DFT results

## YInN2 in No. 166, fixed ScInN2 cell
PBE results
G_H: 121.0 GPa
aggregate Young's modulus Y (VRH): 314.5 GPa
elastic modulus C11: 452.8 GPa
elastic modulus C12: 181.5 GPa
elastic modulus C13: 172.2 GPa

## In2Bi in No. 227
PBE results
theoretical density: 8.171 g/cc
avg. NN distance r_NN: 3.340 Å
lattice parameter a: 8.934 Å
average of the 6 shortest interatomic distances from the In site: 3.159 Å

## ordered Ge0.5Si2.5N4 in No. 82, ε_biax = +3% in the (100) plane
r2SCAN+D3(BJ)-ATM results
remark: doubtful
hole effective mass m_h* harmonically averaged over directions: 1.371 m₀

## Mo2Ni in No. 225
EAM (force field) results
remark: without LO-TO splitting
highest phonon wavenumber at q = 0 (without LO–TO splitting): 230 1/cm

## SnHfS2Se2 in No. 164
SCAN results
remark: doubtful: it includes the strain energy of another functional's geometry
heat of formation: -0.96 eV per atom

## ordered Hg0.5Zn0.5Se0.5Te0.5 in No. 160, ε_biax = -1% in the (10-10) plane
LDA results
atomic volume: 27.4 Å3/atom

## LiGa3 in No. 221
BLYP results
atomic volume: 19.1 Å3/atom

## filled skutterudite LaFe4P12, ε_biax = -1% in the (001) plane
PBEsol results
strain energy: 3.582 meV/atom
average in-plane stress (tensile positive): -4.219 GPa

## SiC7 in No. 215
GFN1-xTB (tight binding) results
remark: without LO-TO splitting
highest phonon wavenumber at q = 0 (without LO–TO splitting): 1225 1/cm

## TiFeTe4 in No. 10
rVV10 results
lattice parameter a: 6.404 Å
lattice constant b: 3.843 Å
lattice parameter c: 6.442 Å
theoretical density: 6.433 g/cc
avg. NN distance r_NN: 2.686 Å
angle between the a and c axes of the conventional cell: 90.77 °

## SnSi3Ge4 in P-43m, -2% biaxial strain in the (001) plane
GFN1-xTB (tight binding) results
minimum optical phonon frequency ω_min at the Γ point (imaginary modes negative): 45.07 1/cm

## θ-Ga2Cu in P4/mmm
PET-OMat-S (machine-learned potential) results
elastic modulus C44: 19.06 GPa

## TaN in No. 194
PBEsol results
average DOS within approximately ±0.2 eV of the Fermi level: 0.218 states/eV per atom

## KRbSn2O3 in No. 166, ε_biax = -0.8% in the (0001) plane
LDA results
minimum optical phonon frequency ω_min at the Γ point (imaginary modes negative): -99.76 1/cm

## CuBr in No. 205, under 6 GPa pressure
PBEsol results
lattice parameter a: 6.602 Å
theoretical density: 6.624 g/cc
avg. NN distance r_NN: 2.365 Å
shortest Br–neighbor distance in the first coordination shell: 2.365 Å
largest Br–ligand distance in the first coordination shell: 2.567 Å
(V − V_0)/V_0: -7.499 %
experiment: CuBr (γ, F-43m) at ambient pressure: density 5.137 g/cm³ (289 K, pycnometry)

## PbVO2Se in No. 123
PBE results
atomic volume: 16.1 Å3/atom